Compound & Case & Functional & Remark & Result \\
\hline
thermal ALD of Mo on Mo(111) from MoCl4, then B2H6 & doses: 10 Pa for 2 s then 100 Pa for 10 s, with 5 s purges & a mean-field microkinetic model on rev-vdW-DF2 (worse than guessing on published processes) & this model missed its lab check; saturation is unsure, as dense layers rebuild the surface; the precursor may go on decomposing, so the real window may end far lower; the film may be impure & bottom of the ALD process temperature window, scan of 50–400 °C 325 °C; upper bound of the ALD temperature window, 50–400 °C scan 400 °C \\
thermal ALD of Ru on Ru(10-11) from Ru(acac)3, then O2, then H2 & doses: 10 Pa for 2 s then 100 Pa for 10 s then 100 Pa for 10 s, with 5 s purges, acac: acetylacetonate & a mean-field microkinetic model on optB88-vdW//rev-vdW-DF2 (worse than guessing on published processes) & this model missed its lab check; the precursor already loosens a ligand as it lands; the model has no sink for the precursor's carbon, so any that stays limits growth; saturation is unsure, as dense layers rebuild the surface & bottom of the ALD process temperature window, scan of 50–400 °C 150 °C \\
three-step thermal ALD of iridium on the Ir(111) surface with an Ir(hfacac)(CO)$_2$–O$_2$–H$_2$ pulse sequence & doses: 10 Pa for 2 s then 100 Pa for 10 s then 100 Pa for 10 s, with 5 s purges, hfac: hexafluoroacetylacetonate & a mean-field microkinetic model on r2SCAN+rVV10//rev-vdW-DF2 (worse than guessing on published processes) & this model missed its lab check; the model has no sink for the precursor's carbon, so any that stays limits growth & bottom of the ALD process temperature window, scan of 50–400 °C 175 °C \\
three-step thermal Pt ALD (Pt(acac)2 → O$_2$ → CH$_3$OH) on Pt(111) & doses: 10 Pa for 2 s then 100 Pa for 10 s then 100 Pa for 10 s, with 5 s purges, acac: acetylacetonate & a mean-field microkinetic model on rev-vdW-DF2 (worse than guessing on published processes) & this model missed its lab check; depends on steps whose barriers are unknown; the model has no sink for the precursor's carbon, so any that stays limits growth; the precursor may go on decomposing, so the real window may end far lower; the film may be impure & bottom of the ALD process temperature window, scan of 50–400 °C 250 °C \\
thermal ALD of Ni on Ni(111) from Ni(Me-amd)2, then O2, then NH3 & doses: 10 Pa for 2 s then 100 Pa for 10 s then 100 Pa for 10 s, with 5 s purges, Me-amd: N,N'-dimethylacetamidinate & a mean-field microkinetic model on r2SCAN+rVV10//rev-vdW-DF2 (worse than guessing on published processes) & this model missed its lab check; the model has no sink for the precursor's carbon, so any that stays limits growth; saturation is unsure, as dense layers rebuild the surface & bottom of the ALD process temperature window, scan of 50–400 °C 275 °C \\
thermal ALD of W on W(110) from Cp2WH2, then O$_2$ & doses: 10 Pa for 2 s then 100 Pa for 10 s, with 5 s purges & a mean-field microkinetic model on r2SCAN+rVV10//rev-vdW-DF2 (worse than guessing on published processes) & this model missed its lab check; the growth of metal is probably false, as such processes give oxides; the precursor already loosens a ligand as it lands; the model has no sink for the precursor's carbon, so any that stays limits growth; saturation is unsure, as dense layers rebuild the surface & bottom of the ALD process temperature window, scan of 50–400 °C 400 °C \\